Calculated properties

compound	system	theory	remark	minimum adsorbate–surface H–Al distance [Å]	Al–C bond length in the adsorbate [Å]	Al–H bond length in the adsorbate [Å]
AlH(CH3)2* on Al-terminated RuAl(100) at a preadsorbed Cp coverage of 3.1 nm⁻²	lateral cell area: 1.61 nm²	rev-vdW-DF2	an adsorbed state may be short-lived	1.76	1.97	1.74